Computed values

compound, symmetry, theory, result
C9H16B10N2, No. 2, r2SCAN+rVV10, ⟨V_Bader⟩(C) 10.8 Å³; ⟨V_Bader⟩(H) 9.0 Å³; ⟨V_Bader⟩(B) 5.4 Å³; ⟨V_Bader⟩(N) 14.7 Å³
Ag2AuZn3, No. 69, DFT-r2SCAN, electronic density of states at the Fermi level N(EF) 0.22 per eV per atom
Ti2NbSe4, No. 12, DFT-r2SCAN, nearest-neighbour Ti–Se distance 2.54 Å; nearest-neighbour Nb–Se distance 2.63 Å
Nb2Pd8Ga, No. 71, DFT-r2SCAN, number of electrons in occupied 4d states per Nb atom 4.0; centre of gravity of the occupied Nb 4d states with respect to the Fermi energy -3.07 eV; number of electrons in occupied 4d states per Pd atom 9.2; centre of gravity of the occupied Pd 4d states with respect to the Fermi energy -3.45 eV; number of electrons in occupied 4s states per Ga atom 1.1; centre of gravity of the occupied Ga 4s states with respect to the Fermi energy -7.40 eV